Simulation summary

r2SCAN-D4//ωB97X-D3(BJ) run on gas-phase dissociation GeMe3I → GeMe2I + CH3 (remark: not checked against measurements) finished: bond dissociation energy at 0 K = 3.05 eV
r2SCAN+rVV10 + transition-state theory with a kT/h prefactor run on O vacancy near the interface of SiO2 on Si-strained Si0.75Ge0.25(001), 0.9 Å into the Si0.75Ge0.25 from interface 1, total charge 0, reaction: Si-Si + H2 → Si-H + H-Si (remark: one path at one site in one model; not checked against measurements) finished: log10 kr (s⁻¹, ZPE-corrected, T = 125 °C) = -11.5, log10 kr (s⁻¹, ZPE-corrected, T = 400 °C) = -1.3
CCSD(T)//ωB97X-D3(BJ) run on gas-phase electron-impact dissociative ionization BrCl + e⁻ → Br⁺ + Cl + 2e⁻ (remark: not checked against measurements) finished: thermodynamic threshold (T = 0 K) = 13.79 eV
DFT (PBEsol) run on SiO2 (amorphous, surface OH: 4.1 nm⁻²), band of the O-H stretch of hydrogen-bonded OH bonded to Si (the higher in wavenumber of 2 such; one mode per cell) at the reacting site after the step O-H* + SiH3(NiPr2) → O-SiH3* + HNiPr2, 1.5 nm² cell (remark: not checked against measurements; one small patch, and a learned potential made the glass; the product may have lower forms) finished: absolute IR intensity A per cell (E-field perpendicular to the surface) = 15 km/mol
rev-vdW-DF2 run on SiCl3F adsorbate on NiSi2(111), Si-terminated (remark: this method missed its lab check) finished: ΔE_ads (negative for stable adsorption) = -0.39 eV, ΔE_form (ref. HF(g), SiH4(g), HCl(g), H2(g)) = -4.03 eV
r2SCAN+rVV10 run on Si(100)-(2×1), with one Cl on each dimer atom, etch step (*Si)SiCl3 + Cl(g) → *Si• + SiCl4(g) (Cl• breaking the last Si-Si back bond; once the site has reacted with 2 Cl2; Ge in place of one of the site's Si neighbours), 1.18 nm² cell (remark: this method missed its lab check on barriers; a lower path may exist; includes the strain of a crowded layer; semilocal DFT tends to lower or remove radicals' barriers) finished: ΔE‡ relative to the adsorbed state = 0.43 eV, ETS − E_products(ads) = 4.86 eV
ωB97M-V without VV10//ωB97X-D3(BJ) run on gaseous Ru(allyl)I(CO)3, name: (allyl)tricarbonyliodoruthenium (remark: not checked against measurements) finished: static electronic polarizability (αxx + αyy + αzz)/3 = 22.3 Å³
PBE0-D3(BJ) on r2SCAN+rVV10 geometries run on organosilicate glass (SiCOH) with one methyl group to three Si (modelled as Si30C10O55H30), one Xe atom, at one cell's lowest site, centred 2.72 Å from the nearest atom of the undisturbed glass, closest contact Xe to H 3.14 Å (remark: not checked against measurements; the glass is a bond-switching model) finished: binding energy of the dissolved species in the host (free gas as zero, negative if bound) = -0.31 eV
RPBE//rev-vdW-DF2 run on CNC(CH3)NC adsorbed on Rh(111) precovered with 9.9 O per nm², 1.01 nm² cell (remark: the same calculation in rev-vdW-DF2 missed its lab check on clean surfaces; the layer rearranges into a higher form than its reference, and a lower one may exist; the search may have missed a lower arrangement of the layer) finished: formation energy relative to CH4(g), NH3(g) and H2(g) = 8.27 eV, weakening of adsorption relative to the clean surface (positive if weaker) = 1.98 eV
ωB97M(2)//PBE0-D3(BJ) run on gas-phase reaction Mn(tfac)2 → Mn(tfac) + tfac, tfac: trifluoroacetylacetonato (remark: not checked against measurements) finished: DH_298 (bond dissociation enthalpy) = 450.1 kJ mol⁻¹
DFT (r2SCAN) run on Ta (Im-3m), Cl trapped at a vacancy, Cl next to 5 Ta (remark: rough, from a coarse k-mesh) finished: relaxation volume = 2.2 Å³
r2SCAN+rVV10 run on Mo(CO)6 adsorbed on the clean MgO(100) surface, coverage 0.71 per nm², intact (remark: a bond of the surface opens) finished: sum of the net atomic Bader charges over the adsorbate = -0.60 e, vacuum-level change caused by the adsorbate = 1.05 eV
CCSD(T)//ωB97X-D3(BJ) run on electron-impact dissociative attachment of SiHI gas forming SiH and I⁻ (remark: not checked against measurements) finished: thermodynamic threshold (T = 0 K) = 0.00 eV
optB88-vdW//rev-vdW-DF2 run on loss of the Cl ligand (Al(acac)Cl* → Al(acac)* + Cl*) over Al/Sc-terminated Al3Sc(111), acac: acetylacetonate (remark: the same calculation in rev-vdW-DF2 missed its lab check; an earlier saddle may be higher) finished: intrinsic activation energy of the surface step, from the adsorbed reactant = 0.35 eV
hybrid DFT (HSE06) run on wurtzite gallium nitride, point defect Cr_Ga, charge +1, 2 unpaired electrons (remark: from a small supercell, whose images affect the defect strongly) finished: chromium–nitrogen distance for the 4 closest nitrogen neighbors = 1.87 angstrom, force constant k of the Cr–N stretch (4 nearest N atoms) = 10.3 eV/Å²
B2GP-PLYP-D3(BJ)//ωB97X-D3(BJ) run on gaseous Ni(PF3)2, name: bis(trifluorophosphine)nickel (remark: not checked against measurements; the double hybrid and the other functionals disagree) finished: vertical ionization energy = 9.52 eV, adiabatic ionization energy (AIE) = 8.65 eV